First-principles data

Ba-La-Au compound Ba2LaAu (space group P4/mmm, #123) | DFT (PBEsol) | c13 15.00 GPa | c33 27.06 GPa | c44 14.85 GPa | ħω_p (directional average) 3.770 eV | Drude plasma frequency for light polarized in the basal plane 3.919 eV | unscreened plasma frequency along c 3.453 eV
BeHgGeSe4 (space group I-4, #82) | HISS | c13 37.93 GPa | c33 70.23 GPa | c44 36.59 GPa | Hill-averaged Poisson ratio 0.261 | longitudinal acoustic velocity (polycrystalline average) 3.736 km s⁻¹ | polycrystalline transverse sound velocity 2.126 km s⁻¹
CaMgPH (space group P4/nmm) | LDA+SOC | c13 35.38 GPa | c33 56.61 GPa | c44 35.76 GPa | Hill-averaged Poisson ratio 0.227 | longitudinal acoustic velocity (polycrystalline average) 6.298 km s⁻¹ | polycrystalline transverse sound velocity 3.744 km s⁻¹
Nb-Fe-Rh compound Nb3FeRh2 (space group P4/mmm, #123) | DFT (PBEsol) | c13 188.9 GPa | c33 375.3 GPa | c44 83.36 GPa | largest single-site spin moment (m_max) 0.392 Bohr magnetons | Hill-averaged Poisson ratio 0.364 | longitudinal acoustic velocity (polycrystalline average) 5.687 km s⁻¹